Simulation summary

rhombohedral Nb3Ta2P5 (R-3m, rhombohedral) / PET-OMAD-S (machine-learned potential) / lowest zone-centre optic mode frequency (negative when imaginary): -52.85 1/cm